{"compound": "a free-standing (201) film of 8 cation layers cut from antipolar orthorhombic (Pbca) ZrO2", "system": "indexed on a 10.1 × 5.3 × 5.1 Å cell, with 6 H2O taken up on each face per 75 Å² cell", "method": "r2SCAN+rVV10", "remark": "not checked against measurements", "eff. coordination no., cation layer 1 from the surface, avg. of both faces": 6.3, "eff. coordination no., cation layer 2 from the surface, avg. of both faces": 6.8, "eff. coordination no., cation layer 3 from the surface, avg. of both faces": 6.8, "eff. coordination no., cation layer 4 from the surface, avg. of both faces": 6.8}
{"compound": "an O vacancy in amorphous In-Mg-Zn oxide (In:Mg:Zn = 3:1:2)", "system": "mean over sites, Fermi level at the conduction band minimum, against ½O2", "method": "DD-PBE0", "remark": "a learned potential made the glass; not checked against measurements; some of its traps are shallow in r2SCAN, and may ionise in a larger cell", "energy of formation for charge state 0 [eV]": 3.23}
{"compound": "α-cristobalite SiO2(101) with 4.9 single silanols per nm²", "system": "reaction O-Ga(NMe2)2* + H2O → O-Ga(NMe2)(OH)* + HNMe2 (co-reactant's ligand exchange; following O-H* + Ga(NMe2)3 → O-Ga(NMe2)2* + HNMe2; the grafted Ga is bonded to one O and one OH of the surface), 1.63 nm² cell", "method": "transition-state theory on r2SCAN+rVV10", "remark": "this method missed its lab check on barriers; a barrierless path may exist; the products lie above the transition state", "decadic logarithm of the unimolecular rate constant (s⁻¹) for reaction of the adsorbed complex at 100 °C": 10.2, "decadic logarithm of the unimolecular rate constant (s⁻¹) for reaction of the adsorbed complex at 200 °C": 10.7, "decadic logarithm of the unimolecular rate constant (s⁻¹) for reaction of the adsorbed complex at 300 °C": 11.1, "decadic logarithm of the unimolecular rate constant (s⁻¹) for reaction of the adsorbed complex at 400 °C": 11.3}
{"compound": "the gas-phase dissociative ionization e⁻ + Ti(tBu)(OMe)3 → Ti(tBu)(OMe)2⁺ + OCH3 + 2 e⁻", "method": "r2SCAN-D4//ωB97X-D3(BJ)", "remark": "not checked against measurements", "thermochemical onset at 0 K [eV]": 10.24}
{"compound": "zinc-blende GaP", "system": "oxygen on the phosphorus site adjacent to a hydrogen interstitial defect, charge +1, spin 1/2, about Cs symmetry, nucleus: Ga with 1 H at 2.19 Å and 3 P at 2.33 to 2.34 Å, with the most spin", "method": "HSE06 hybrid DFT", "remark": "this charge is never the stable one; the isotropic part lacks core polarization", "isotropic hf interaction constant a of ⁶⁹Ga [MHz]": 773, "dipolar hyperfine coupling T(⁶⁹Ga) (A∥ = A_iso + 2T) [MHz]": 101}
{"compound": "SiHI2 on NiSi(111), Ni/Si-terminated, precovered with EtCp at 1.9 nm⁻²", "system": "1.54 nm² cell", "method": "rev-vdW-DF2", "minimum Si-Si bond length between adsorbate and surface [Å]": 2.37, "longest iodine-silicon bond length in the adsorbate [Å]": 2.52, "intra-adsorbate Si–H bond length [Å]": 1.50}
{"compound": "bare TiN(100)", "system": "ordered monolayer of the sulfonic acid C4H10O3S (R-SO3H → RSO3* + ½ H2, R = butyl), 4.48 molecules per nm², 2 per cell", "method": "optB88-vdW on rev-vdW-DF2 geometries", "remark": "not checked against measurements; noisy by about 0.05 eV", "surface work function prior to functionalisation [eV]": 3.18}
{"compound": "α-GaN", "system": "manganese on the gallium site adjacent to a nitrogen-site vacancy, net spin 4 μB at charge +3 and 3 μB at charge +2", "method": "r2SCAN meta-GGA", "remark": "the spin is unsure; one charge would lose its carrier to a band; such barriers missed their lab check, and real ones can be far lower", "classical h⁺ capture barrier (CCD curve crossing, q_initial = +2) [eV]": 0.32}
{"compound": "cubic Mo", "space_group": "Im-3m", "system": "substitutional ruthenium, 108-site supercell", "method": "r2SCAN meta-GGA", "Bader charge on Ru [e]": -0.84, "minimum Ru-Mo distance [Å]": 2.75, "distance of the ruthenium atom from its nominal lattice position [Å]": 0.00, "CN(Ru)": 8, "trace of the relaxation volume tensor [Å3]": -1.8, "hydrostatic component of the elastic dipole, Tr(P)/3 [eV]": -3.1}
{"compound": "cubic W", "space_group": "Im-3m", "system": "F randomly substituted for W, 12.0 per 100 lattice sites", "method": "r2SCAN on PBEsol geometries", "remark": "the lattice partly rebuilt itself on relaxing", "estimated relative weight of W states in the Fermi-level PDOS [%]": 98, "estimated relative weight of F states in the Fermi-level PDOS [%]": 2}
{"compound": "the reaction IrCp(CO)2* → Ir(cyclo[CCHCHCHCH])(CO)2* + H* on Ir(111) precovered with 7.4 O per nm²", "system": "1.61 nm² cell", "method": "optB88-vdW//rev-vdW-DF2", "remark": "the same calculation in rev-vdW-DF2 missed its lab check on clean surfaces' barriers; the barrier may be far too high, as the path may not begin at the reactant's lowest pose", "forward barrier E_a,fwd, referenced to the adsorbed reactant [eV]": 1.72, "transition-state energy relative to the gas-phase reactant [eV]": -0.57}
{"compound": "hydroxylated monoclinic HfO2(-111), with 2.3 terminal OH and 2.3 bridging OH per nm²", "system": "band of the C-C stretch of CH bonded to two C and Ru (mixed with the bend of CH bonded to two C and Ru; 3 modes per cell) at the reacting site after the step O-H* + Ru(EtCp)(dmpd) → O-Ru(EtCp)* + Hdmpd (dmpd = 2,4-dimethylpentadienyl), 1.3 nm² cell", "method": "GGA-PBEsol", "remark": "the product may have lower forms", "mean length of the bonds involved in the stretch [Å]": 1.438}
{"compound": "F_O defect in a-Ga-Zn-O (Ga/Zn = 1/2)", "system": "at an O site originally bonded to Ga at 1.82 Å, Zn at 1.92 Å, Zn at 1.99 Å", "method": "HISS", "remark": "a learned potential made the glass; not checked against measurements; one site in one model", "Fermi level, counted upwards from the conduction band minimum, at which the ion takes two electrons and parts into a neutral O vacancy and a distant ion (charge +1) [eV]": 0.00}
{"compound": "ZrF4 in the amorphous phase", "system": "reaction Zr* + 4 F* + 4 HI(g) → Zr vacancy + ZrI4(g) + 4 HF(g) at a top Zr atom (originally bonded to 6 F), 1.39 nm² cell", "method": "ωB97M-V//r2SCAN+rVV10", "remark": "r2SCAN+rVV10 missed its lab check on which materials etch; one site of one small amorphous model", "overall reaction energy per atom removed [eV]": 4.36}
{"compound": "interstitial O near the interface of amorphous HfO2 on amorphous InGaZnO4", "system": "6.9 Å into the amorphous InGaZnO4 from interface 2, bonded to 1 In + 1 O + 1 Zn at charge 0, bonded to 1 Ga + 3 Zn at charge -2", "method": "HISS", "remark": "one site in one model; a metastable level in HSE06; includes a wider rearrangement of the stack; the defect moves or rebonds away from this site; not converged with the cell's size; its depth differs with its charge; the same calculation in HSE06 missed its lab check", "E_t − E_v (-1/-2), a-InGaZnO4 [eV]": 1.38}
{"compound": "cubic Y2O3", "space_group": "Ia-3", "system": "Al on Y's site next to interstitial H, charge 0, spin 1/2, on the Y site with 6 O at a mean 2.28 Å, about C1 symmetry, nucleus: Al with 4 O at 1.85 to 1.89 Å, part of the defect, 4.0 Å from the atom with the most spin", "method": "HSE06 hybrid DFT", "remark": "this charge is never the stable one", "²⁷Al quadrupolar coupling constant [MHz]": -3.45, "η_Q": 0.24, "spin density integrated over the atom's Voronoi cell [electrons]": 0.000}